Task: estimate the r²SCAN result for a Zn atom (neighbours O at 1.93, 1.97 and 1.98 Å; nearest metal In at 3.01 Å; 1.7 Å from the defect) at an O vacancy (charge +1; the missing O was bonded to 3 In and 1 Zn; nearest metals Zn at 1.7 Å, In at 2.1 Å, In at 2.4 Å, In at 2.7 Å and In at 3.4 Å) in amorphous In-Ga-Zn oxide (In:Ga:Zn = 3:1:2) (remark: not checked against measurements; a learned potential made the glass; it may ionize in a larger cell; the isotropic part lacks core polarization; this form is never the stable one in HSE06).
Answer: ⁶⁷Zn isotropic hf coupling 82.5 MHz, smallest-magnitude principal value of the ⁶⁷Zn hyperfine tensor 76.4 MHz, intermediate-magnitude principal component of the zinc-67 hyperfine interaction 77.0 MHz and ⁶⁷Zn hyperfine tensor eigenvalue of greatest magnitude 94.0 MHz

Task: estimate the HSE06 ΔSCF result for a C atom (bonded to 4 Si at 1.88 to 1.98 Å; 2.0 Å from the defect's centre; 1.3 Å into the 4H-SiC from the interface at the Si face (0001) of 4H-SiC) at a Si dangling bond (backed by three C) (charge -1; 0.5 Å into the 4H-SiC from the interface at the Si face (0001) of 4H-SiC) in a stack of SiO2 on the polar faces of 4H-SiC (model 2) (remark: atoms' shifts narrowly missed their lab check; one small model of the interface).
Answer: C 1s binding energy shift with respect to the same atom without the defect -0.87 eV

Q: What does r2SCAN+rVV10 give for wurtzite AlN with In on 33.3% of the cation sites ((0001) film at -2% biaxial strain, one quasi-random Al32In16N48 cell) (remark: not checked against measurements)?
A: The unit-cell edge length a is 3.177 Å and the lattice constant c is 5.290 Å.

Q: What does B2GP-PLYP-D3(BJ)//ωB97X-D3(BJ) give for the gas-phase dissociative ionization e⁻ + GeCl(NMe2)2 → GeCl(NMe2) + NMe2⁺ + 2 e⁻ (remark: not checked against measurements; a ground state's spin is unsure; the ion is taken intact, though it has a lower isomer)?
A: The Eth (thermochemical, 0 K) is 9.76 eV.

Q: What does r2SCAN ΔSCF on r2SCAN+rVV10 geometries give for a Cl atom (bonded to Zr) of intact adsorbed ZrCl4 on bare β-Si3N4(0001) (coverage 0.67 per nm²) (remark: not checked against measurements; the surface is metastable, as it has a lower form)?
A: The Cl 2p3/2 core-electron binding energy shift (ΔCEBE) relative to Cl bound to Zr in an isolated ZrCl4 molecule is -2.25 eV, the Cl 2p3/2 CLS in the initial-state approximation, relative to Cl bonded to Zr in isolated ZrCl4 molecules is -0.97 eV and the Cl 2p3/2 BE shift due to final-state effects, referenced to Cl bound to Zr in ZrCl4 vapor is -1.28 eV.

Q: What does PBEsol + Kubo-Greenwood give for antisite disorder in TaSi2 (P6222) (long-range order parameter 0.76, where 1 is ordered and 0 random, atoms at rest, averaged over directions) (remark: not checked against measurements)?
A: The residual resistivity ρ0 is 179 μΩ cm.

Q: What does harmonic transition-state theory on r2SCAN+rVV10//rev-vdW-DF2 give for the reaction BOH* → OH* + B* on W(110) (remark: the same calculation in rev-vdW-DF2 missed its lab check on barriers)?
A: The lg(k_fwd/s⁻¹) at 200 °C is -1.2, the lg(k_fwd/s⁻¹) at 300 °C is 1.1, the lg(k_fwd/s⁻¹) at 400 °C is 2.7 and the log10 of the reverse rate constant in s⁻¹ at 300 °C, per site at unit coverages is 1.3.

Q: What does r2SCAN+rVV10//rev-vdW-DF2 give for the decomposition of surface-bound MoO2Br2 to surface-bound MoO2Br and bromine adatom on Mo(111) (remark: the same calculation in rev-vdW-DF2 missed its lab check; the barrier may be too low, as DFT didn't follow the whole path; it probably has a faster way to split)?
A: The activation barrier relative to the adsorbed reactant is 0.08 eV and the apparent activation energy relative to the gas-phase reactant is -7.07 eV.

Task: estimate the r2SCAN with HSE06 band edges result for Ga replacing Sr (GaSr) in tausonite (strontium titanium oxide) (remark: this method missed its lab check on levels).
Answer: zero-phonon line energy E_ZPL for capture of a hole by the defect with charge -1 2.60 eV, dFC (hole capture, initial charge state -1) 1.75 eV, average phonon energy for hole capture in charge state -1 25 meV, S (Huang–Rhys, lower bound) for h⁺ capture at q = -1 70.5, classical activation energy for non-radiative capture of a hole by the defect with charge -1 0.10 eV and 300 K emission peak width (FWHM) for capture of a VBM hole by the -1 charge state 0.74 eV

Q: What does B2GP-PLYP-D3(BJ)//ωB97X-D3(BJ) give for the gas-phase dissociative ionization e⁻ + H2 → H⁺ + H + 2 e⁻ (parent molecule: hydrogen) (remark: this method's mean absolute error is over its lab check's limit)?
A: The Eth (thermochemical, 0 K) is 17.91 eV.

Task: estimate the HSE06 on r2SCAN geometries result for an O atom (bonded to 1 In and 2 Ga at 1.88 to 2.12 Å) in reduced-density amorphous InGaZnO4 (ρ = 5.53 g cm⁻³) (defect-free, melt-quenched sample 6) (remark: such values missed their lab check; a learned potential made the glass).
Answer: ¹⁷O quadrupole coupling C_Q (eQV_zz/h) 5.59 MHz

Task: estimate the HSE06 result for a Li–O defect pair (LiGa–ON) in wurtzite gallium(III) nitride (global-minimum configuration found for each charge state) (remark: not checked against measurements).
Answer: relaxation volume for q = +1, EF at the VBM 3.4 Å3, relaxation volume for q = +1, EF at the CBM 9.5 Å3, dE_f/dε_∥ ((001) biaxial strain, tension positive, charge state +1, EF = E_VBM) -112 meV/%, dE_f/dε for uniaxial stress ∥ [100] (ε > 0 in tension, q = +1, EF = E_VBM, min. over orientations) -58 meV/% and max ∂E_form/∂ε for [100] uniaxial stress, tension positive, maximum taken over orientations, charge state q = +1, εF = VBM -11 meV/%

Task: estimate the r2SCAN molecular dynamics result for one impact of a neutral 35 eV Ar atom on Si(100)-2×1 fully covered by F-Si-Si-F dimers (incident along the normal, aimed at a point 0.1 Å from the highest Si atom, on a line that passes 0.59 Å from F 1.5 Å above the top and 0.10 Å from Si at the top, slab at 0 K) (remark: not checked against measurements; one trajectory, not a mean).
Answer: number of the slab's bonds left broken (between the atoms that remain, after relaxing) 2 and number of new bonds in the slab (between the atoms that remain, after relaxing) 2

Task: estimate the ωB97M-V//ωB97X-D3(BJ) result for gaseous NiF(dmamp)⁺ (cation of: (1-dimethylamino-2-methyl-2-propoxo)fluoronickel).
Answer: multiplicity of the most stable spin state 2

Task: estimate the r2SCAN on r2SCAN+rVV10 geometries result for a surface N atom (bonded to 3 Al, and to B of the adsorbate; level with the adsorbate-free surface's top heavy atom) beside reacted BCl3 (split into BCl2 (on Al and N) and Cl (on Al)) on clean AlN(10-10) slab (surface concentration Γ = 1.08 nm⁻²) (remark: other products may be lower).
Answer: Bader effective charge of nitrogen in the ground state -2.34 e and QTAIM charge of N in the presence of the core hole, including the hole's charge -1.77 e

Q: What does r²SCAN give for interfacial B in the Rh(111)/Si3N4(0001) coincidence interface (beta polymorph of Si3N4) (ground-state solute site, one solute per 1.56 nm² of interface, lattice-matched at 25:3 surface cells with a 30° twist, Si3N4 strained by 2% and 2%) (remark: an idealized interface, with no sites tried inside the Si3N4)?
A: The solute-to-nearest-N distance for the B solute is 1.40 Å, the B solute charge from Bader analysis is 1.12 e and the V_Vor(B solute) is 10.1 Å3.

Task: estimate the CCSD(T)//ωB97X-D3(BJ) result for the electron-attachment-induced cleavage of vapor-phase SiClBrI into neutral SiClI and the atomic bromine anion (remark: not checked against measurements).
Answer: Eth (thermochemical, 0 K) -1.12 eV

Task: estimate the transition-state theory on r2SCAN-D4//PBE0-D3(BJ) result for the gas-phase reaction ZnH(NiPr2) → ZnH2 + iPrN=CMe2 (remark: not checked against measurements).
Answer: base-10 logarithm of the high-pressure limiting rate constant (in s⁻¹) at 200 °C -3.1, base-10 logarithm of the high-pressure limiting rate constant (in s⁻¹) at 300 °C -0.2 and base-10 logarithm of the high-pressure limiting rate constant (in s⁻¹) at 400 °C 1.9

Task: estimate the transition-state theory on optB88-vdW//r2SCAN+rVV10 (no better than guessing on published processes) result for the initial uptake of dicarbonyl(methylcyclopentadienyl)(nitrosyl)molybdenum after the inhibitor acetylacetone (enol) (100 Pa; a layer with a one-molecule gap in each cell wherever it stays) on bare W(110) vs. amorphous Si3N4 (4.3 nm⁻² NH2, 4.3 nm⁻² NH) (partial pressure of the precursor: 10 Pa) (remark: r2SCAN+rVV10 missed its lab check on sticking probabilities; first steps on ideal surfaces, not a film's selectivity; one patch of a glass that a learned potential made; the slab has a lower form; this approach missed its lab check on selectivity; uptake on W(110) may be too high).
Answer: lg of the substrate-to-substrate uptake rate ratio, W(110) divided by Si3N4, T = 150 °C 13.7, lg of the substrate-to-substrate uptake rate ratio, W(110) divided by Si3N4, T = 250 °C 12.0 and lg of the substrate-to-substrate uptake rate ratio, W(110) divided by Si3N4, T = 350 °C 10.9

Q: What does r²SCAN give for an In atom (with a share of the trapped electrons; neighbours O at 2.08, 2.20 and 2.32 Å; nearest metal Zn at 2.61 Å; 1.65 Å from the defect) at an O vacancy (charge 0; the missing O was bonded to 2 In and 2 Zn; nearest metals Zn at 1.6 Å, In at 1.7 Å, In at 2.4 Å, Zn at 2.4 Å and Zn at 3.7 Å) in amorphous indium gallium zinc oxide with an atomic ratio of In:Ga:Zn = 2:1:3 (remark: such values missed their lab check, which had only other elements; a learned potential made the glass)?
A: The ¹¹⁵In C_Q is -446 MHz and the asymmetry ηQ of the quadrupole coupling tensor is 0.27.

Task: estimate the PBEsol result for an α-In2Se3-type monolayer of In2Se3 (in a form with sixfold metals and the middle anion centred (AbCaB), on its own relaxed lattice) (remark: not checked against measurements).
Answer: energy relative to the polar form 32.75 meV per 5-atom cell

Q: What does r2SCAN+rVV10 give for a single Co adatom on Co(0001) with 25% of the surface-layer atoms replaced by Ge (remark: not checked against measurements; the program warned about an electronic state; the added element's arrangement is assumed)?
A: The minimum activation energy for surface diffusion by hopping is 0.333 eV.

Q: What does LAK on r2SCAN geometries give for an In atom (bonded to 5 O and 1 H; to 5 O without the defect; 1.88 Å from the defect) at interstitial H (charge -1; as H on metal; nearest metals Zn at 1.7 Å, In at 1.9 Å, Zn at 2.3 Å, In at 2.7 Å and In at 3.3 Å) in amorphous In-Ga-Zn oxide (In:Ga:Zn = 3:1:1) (remark: such values missed their lab check, which had only other elements; a learned potential made the glass; usually not the lowest form at this charge; includes a lasting rearrangement of the glass)?
A: The ¹¹⁵In C_Q is 117 MHz.

Q: What does transition-state theory on rev-vdW-DF2//r2SCAN+rVV10 give for bis(ethylcyclopentadienyl)ruthenium adsorbed on a-MoO3 surface (4.1 OH nm⁻²) representing the native oxide of molybdenum (supercell area 1.46 nm², p_gas = 10 Pa) (remark: not checked against measurements; an electron probably moves on adsorption; its electronic state is in doubt; one patch of a glass that a learned potential made; the adsorbed molecule is an ion)?
A: The log10(equilibrium coverage) of the molecularly adsorbed species at 250 °C, as a fraction of sites and with reactions neglected is -2.5.